First-principles data

HSE06 hybrid DFT gives Cu on Ti's site in rhombohedral BaTiO3 (space group R3m) (remark: this charge state isn't settled) a distance from the Cu atom to its nearest neighbour, O (charge +1) of 1.98 Å and a displacement of the Cu atom from the lattice site (charge +1) of 0.29 Å. r2SCAN meta-GGA predicts that a Cuᵢ center in ferroelectric LiTaO₃ (space group R3c) (remark: the guest may have taken a host atom's site) has a distance from the Cu atom to its nearest neighbour, O (charge +3) of 2.00 Å, a distance from the Cu atom to its nearest neighbour, O (charge +2) of 1.97 Å and a distance from the Cu atom to its nearest neighbour, O (charge +1) of 1.96 Å.